First-principles data

Q: What does LDA give for the (11$\bar{2}$0) face of ordered Ga$_{0.5}$Al$_{0.5}$As (P3m1) (16.0 Å slab) (remark: doubtful: it includes the strain energy of another functional's geometry)?
A: The surface formation energy is 0.78 J m⁻².

Q: What does r2SCAN give for the (100) surface of KLaHf2O6 (Imm2) (8.8 Å film) (remark: doubtful: it includes the strain energy of another functional's geometry)?
A: The surface formation energy is 1.38 J m⁻².

Task: estimate the LDA result for the (10-10) surface of AuAgSn2 (P-3m1) (3.7 Å film).
Answer: surface formation energy 0.71 J m⁻²

Q: What does LDA give for the (110) face of rock-salt MgO (9.0 Å slab)?
A: The surface formation energy is 2.71 J m⁻².
As measured, MgO (Fm-3m) has a mean surface energy of 1 J/m² (298 K, in vacuum or inert gas).

Q: What does PBE give for the (010) face of IrPtGeSi (Pmc2$_1$) (18.2 Å slab) (remark: doubtful: it includes the strain energy of another functional's geometry)?
A: The surface formation energy is 1.90 J m⁻².

Q: What does MACE-MPA-0 (machine-learned potential) give for the (11$\bar{2}$0) face of CoCu (P$\bar{6}$m2) (5.0 Å slab)?
A: The surface formation energy is 1.83 J m⁻².

Task: estimate the PBEsol result for the (010) face of ordered Sn$_{0.5}$Ge$_{0.5}$N (Ima2) (11.7 Å slab) (remark: doubtful: it includes the strain energy of another functional's geometry).
Answer: surface formation energy 1.16 J m⁻²

Task: estimate the PBE result for the (110) surface of fluorite-type CoSi2 (Fm-3m) (7.5 Å film) (remark: doubtful: it includes the strain energy of another functional's geometry).
Answer: surface formation energy 1.68 J m⁻²

Q: What does PBEsol give for the (010) face of Li$_2$MnO$_2$F (Cc) (13.1 Å slab)?
A: The surface formation energy is 1.19 J m⁻².

Task: estimate the PW91 result for the (100) surface of In2AlN3 (Cmc21) (10.2 Å film) (remark: doubtful: it includes the strain energy of another functional's geometry).
Answer: surface formation energy 1.50 J m⁻²

Q: What does PBEsol give for the (001) surface of β-FeB (Pnma) (4.0 Å film)?
A: The surface formation energy is 3.18 J m⁻².

Task: estimate the PBE result for the (110) face of cubic LuH$_2$ (14.2 Å slab).
Answer: surface formation energy 1.23 J m⁻²

Task: estimate the PET-OMat-S (machine-learned potential) result for the (100) face of MgCoO$_2$ (Pmn2$_1$) (6.6 Å slab) (remark: not the ground state).
Answer: surface formation energy 1.12 J m⁻²

Task: estimate the SevenNet-0+D3(BJ) (machine-learned potential) result for the (110) surface of chalcopyrite CuGaTe2 (I-42d) (6.4 Å film).
Answer: surface formation energy 0.47 J m⁻²

Task: estimate the EAM (force field) result for the (001) face of fcc Cu (3.6 Å slab).
Answer: surface formation energy 1.35 J m⁻²
Experiment gives Cu (Fm-3m) a mean surface energy of 1.65 J/m² (solid-vapour).

Task: estimate the SevenNet-l3i5+D3(BJ) (machine-learned potential) result for the (110) surface of chalcopyrite CuInSe2 (I-42d) (6.2 Å film).
Answer: surface formation energy 0.53 J m⁻²

Task: estimate the r2SCAN result for the (001) face of rock-salt YbS (Fm$\bar{3}$m) (11.3 Å slab).
Answer: surface formation energy 0.67 J m⁻²

Q: What does r2SCAN give for the (110) face of SiSe$_2$ (I$\bar{4}$2d) (12.1 Å slab) (remark: doubtful: it includes the strain energy of another functional's geometry)?
A: The surface formation energy is 0.52 J m⁻².

Task: estimate the PBEsol result for the (11$\bar{2}$0) face of CoNiSi$_4$ (R$\bar{3}$m) (5.7 Å slab) (remark: doubtful: it includes the strain energy of another functional's geometry).
Answer: surface formation energy 1.86 J m⁻²

Task: estimate the PET-OMat-S (machine-learned potential) result for the (110) face of Fe$_3$PtPd$_2$ (P4/mmm) (3.8 Å slab).
Answer: surface formation energy 1.91 J m⁻²

Q: What does PBE give for the (001) face of NaCl-type LuN (11.9 Å slab)?
A: The surface formation energy is 1.18 J m⁻².

Task: estimate the PBE+D3(BJ) result for the (110) face of ordered Na$_{0.5}$Li$_{0.5}$O$_2$ (P2/m) (7.6 Å slab) (remark: doubtful: it includes the strain energy of another functional's geometry).
Answer: surface formation energy 0.37 J m⁻²

Q: What does PBEsol give for the (11$\bar{2}$0) face of ordered Ga$_{0.5}$Al$_{0.5}$As$_{0.5}$Sb$_{0.5}$ (R3m) (8.4 Å slab)?
A: The surface formation energy is 0.57 J m⁻².

Q: What does PBE+D3(BJ) give for the (100) face of ordered Ga$_{0.5}$Al$_{0.5}$N (Pmn2$_1$) (4.7 Å slab) (remark: doubtful: it includes the strain energy of another functional's geometry)?
A: The surface formation energy is 2.45 J m⁻².